Calculated properties

We ran PBEsol on the (110) surface of Sc5Ru4In [P4/mmm] (9.1 Å film) and found that its surface energy γ is 1.89 J m⁻².

We ran MACE-MPA-0 (machine-learned potential) on the (110) surface of Sr2CaIn2As4 [C2/m] (8.1 Å film) and found that its surface energy γ is 0.58 J m⁻².